First-principles data

compound & space group & system & functional & vacuum work function [eV] \\
\hline
CaPtZnAl2 & I4mm & (100) surface, 8.2 Å film & HSE06 & 3.85 \\